Calculated properties

Compound & Space group & System & Functional & Remark & Result \\
\hline
ordered Na$_{0.5}$Li$_{0.5}$BaSb & P$\bar{6}$2m, No. 189 & - & PET-OMat-S (machine-learned potential) & - & elastic constant C44 22.47 GPa \\
InSbSeTe$_{2}$ & - & two-dimensional structure, under an in-plane biaxial strain of -1% & HSEsol & doubtful & electron affinity 4.8 eV \\
Cr$_{17}$Tb$_{2}$B$_{2}$ & C2/m, No. 12 & - & DFT (PBE) & - & volume 13 Å³ per atom \\
ScAlO3 & R32 & -0.75% biaxial strain in the (11-20) plane & DFT (PBEsol) & doubtful & hole mass (harmonic mean over directions) 1.785 m_e \\